Computed values

Calculations on W2C (R-3m) with PET-OMAD-S (machine-learned potential) yield a lowest optical phonon at the zone centre (negative if imaginary) of 129.4 cm⁻¹.

Calculations on copper(I) cyanide (CuCN) (P6mm) with r2SCAN+D3(BJ) yield a lowest optical phonon at the zone centre (negative if imaginary) of 193.4 cm⁻¹.

With DFT-r2SCAN, we obtain for the titanium molybdenum nitride Ti3MoN2 (Imma) (on the lattice of HfTi3N2) a lowest optical phonon at the zone centre (negative if imaginary) of 26.38 cm⁻¹.

Calculations on GaAl3BAs5 (R3m) (-1.5% biaxial strain in the (0001) plane) with DFT-HSE06 yield a lowest optical phonon at the zone centre (negative if imaginary) of 51.54 cm⁻¹.

Calculations on the iron copper nitride FeCuN (P4/nmm) with DFT-PBEsol yield a lowest optical phonon at the zone centre (negative if imaginary) of 59.83 cm⁻¹.

With DFT-r2SCAN, we obtain for the strontium gallium tin silicide Sr3Ga2SnSi (Imm2) a lowest optical phonon at the zone centre (negative if imaginary) of 58.70 cm⁻¹.

Calculations on ReInAl2 (I4/mmm) with DFT-HSE06 yield a lowest optical phonon at the zone centre (negative if imaginary) of 62.47 cm⁻¹.

Calculations on beta-diniobium carbide with DFT-r2SCAN yield a lowest optical phonon at the zone centre (negative if imaginary) of 142.8 cm⁻¹.

With PET-OMAD-S+D3(BJ) (machine-learned potential), we obtain for Hf2TiS5Se (Cm) (+4.5% uniaxial strain along [100], other dimensions held) a lowest optical phonon at the zone centre (negative if imaginary) of 55.29 cm⁻¹.

With DFT-r2SCAN, we obtain for the W-Pt compound WPt2 (Immm) (+1% biaxial strain in the (001) plane) a lowest optical phonon at the zone centre (negative if imaginary) of 104.8 cm⁻¹.

With DFT-PBEsol, we obtain for zinc-blende cobalt mononitride (-4.5% uniaxial strain along [110]) a lowest optical phonon at the zone centre (negative if imaginary) of 624.4 cm⁻¹.

Calculations on InGeTe2 (R-3m) (+1% uniaxial strain along [1-100], other dimensions held) with DFT-r2SCAN yield a lowest optical phonon at the zone centre (negative if imaginary) of 14.53 cm⁻¹.

With DFT-HSE06, we obtain for hexagonal close-packed ruthenium (-1% uniaxial strain along [1-100]) a lowest optical phonon at the zone centre (negative if imaginary) of 208.8 cm⁻¹.

Calculations on the indium tin fluoride InSnF5 (Immm) with DFT-PBEsol yield a lowest optical phonon at the zone centre (negative if imaginary) of 24.24 cm⁻¹, a mean electronic relative permittivity of 2.841 and a long-wavelength refractive index (mean over directions) of 1.685.

With DFT-r2SCAN, we obtain for Nb4Ir4Ga2BiSb (I-4) a lowest optical phonon at the zone centre (negative if imaginary) of 91.26 cm⁻¹.

With DFT-PBEsol, we obtain for molybdenum diboride (MoB2) (Pmmn) a lowest optical phonon at the zone centre (negative if imaginary) of 232.7 cm⁻¹, an electron-phonon coupling constant λ of 0.220 and an electrons' mean free path at 300 K of 17.00 nm.

With DFT-PBEsol, we obtain for the Zr-Ti-Cu-In compound ZrTi2CuIn2 (I4/mmm) a lowest optical phonon at the zone centre (negative if imaginary) of 65.47 cm⁻¹.

With DFT-r2SCAN, we obtain for the sodium mercury fluoride Na3HgF6 (R3) (at 8 GPa) a lowest optical phonon at the zone centre (negative if imaginary) of 52.74 cm⁻¹.

With DFT-r2SCAN, we obtain for Rb2SBr6 (Fm-3m) a lowest optical phonon at the zone centre (negative if imaginary) of 27.95 cm⁻¹, a mean lattice thermal conductivity at 300 K of 0.691 W/(m K) and a mean lattice thermal conductivity at 300 K with a single isotope of each element of 0.743 W/(m K).

Calculations on iron monoaluminide (FeAl) (Imma) (+2% biaxial strain in the (001) plane) with DFT-PBEsol yield a lowest optical phonon at the zone centre (negative if imaginary) of 162.8 cm⁻¹.

With DFT-r2SCAN, we obtain for In2GaAsSb2 (P3m1) (+1.5% biaxial strain in the (0001) plane, other dimensions held) a lowest optical phonon at the zone centre (negative if imaginary) of 26.09 cm⁻¹.

With EAM (force field), we obtain for ordered Ta5Mo0.5W0.5 (C2/m) (+1.5% biaxial strain in the (001) plane, other dimensions held) a lowest optical phonon at the zone centre (negative if imaginary) of 72.99 cm⁻¹.

Calculations on Sr2ZnPAs (Cmc21) with DFT-r2SCAN yield a lowest optical phonon at the zone centre (negative if imaginary) of 70.52 cm⁻¹, a mean lattice thermal conductivity at 300 K of 1.484 W/(m K) and a mean lattice thermal conductivity at 300 K with a single isotope of each element of 1.490 W/(m K).

With r2SCAN+D4, we obtain for the cesium potassium thallium chloride CsK2TlCl4 (P2/m) a lowest optical phonon at the zone centre (negative if imaginary) of 31.54 cm⁻¹, a mean electronic relative permittivity of 2.655 and a long-wavelength refractive index (mean over directions) of 1.629.

Calculations on PbPtS2Se2 (Imm2) with PET-OMat-S (machine-learned potential) yield a lowest optical phonon at the zone centre (negative if imaginary) of 36.07 cm⁻¹.

Calculations on the platinum selenide PtSe (R3m) with DFT-PBEsol yield a lowest optical phonon at the zone centre (negative if imaginary) of 79.64 cm⁻¹.

With DFT-PBEsol, we obtain for the zirconium phosphide Zr3P4 (I-43d) a lowest optical phonon at the zone centre (negative if imaginary) of 121.2 cm⁻¹.

Calculations on Cs2BeO2 (I4/mmm) with DFT-PBEsol yield a lowest optical phonon at the zone centre (negative if imaginary) of 46.00 cm⁻¹.

Calculations on ordered In0.5Ga0.5Te (I4/mcm) (-1.5% uniaxial strain along [100]) with DFT-r2SCAN (remark: doubtful: differences from other cells or methods may come from unequal k-meshes, smearings or other settings) yield a lowest optical phonon at the zone centre (negative if imaginary) of -35.99 cm⁻¹.

With DFT-PBEsol, we obtain for the cadmium copper oxide CdCu4O5 (I-4m2) a lowest optical phonon at the zone centre (negative if imaginary) of 44.79 cm⁻¹.

Calculations on CsCl2 (I4/mmm) with AM05 yield a lowest optical phonon at the zone centre (negative if imaginary) of 18.70 cm⁻¹, a mean electronic relative permittivity of 2.882, a long-wavelength refractive index (mean over directions) of 1.698 and a birefringence (extraordinary less ordinary index) of 0.576.

Calculations on In2Ga2N3Sb (R3m) (at 8 GPa) with PET-OMat-S (machine-learned potential) yield a lowest optical phonon at the zone centre (negative if imaginary) of 33.24 cm⁻¹.